(11-20) SiSF8 surface (space group R3m) | r2SCAN+rVV10 | surface energy σ 0.07 J/m²
PdMgI4 (space group P-1) | DFT-LDA | calculated direct band gap 0.64 eV
InSn2Sb (space group I-42d) | r2SCAN+rVV10 | magnetic moment 0.00 μ_B/atom
(101) Re2Ba2O9 surface (space group P4/nmm) | GGA-PBEsol | surface energy σ 0.36 J/m²
PbTlCs2F6 (space group Fm-3m) | r2SCAN+rVV10 | compression modulus 50 GPa
Nb2ZrScN4 (space group R-3m) | GGA-PBEsol | cell volume per atom 10.9 Å3/atom
LiCd2AlTe4 (space group Pmn21) | r2SCAN+rVV10 | elastic shear modulus 14 GPa | tensile modulus 36 GPa
ScGeSe3 (space group R-3) | HSE06 hybrid DFT | calculated bandgap energy 1.86 eV